{"compound": "dehydrated amorphous SiO₂ with strained, exposed Si sites and 1.4 free OH/nm²", "system": "C atom (bonded to 2 H, C and N; one of 2 alike) of intact adsorbed SiMe3(NEt2), areal coverage of 0.69 per square nanometer", "method": "r2SCAN ΔSCF on r2SCAN+rVV10 geometries", "remark": "its lab check passed, but had no case like this; one small patch, and a learned potential made the glass; the surface is metastable, as it has a lower form", "binding energy Eb of the carbon 1s level with respect to the vacuum level of the surface without adsorbates (calibrated to one measured line) [eV]": 291.82}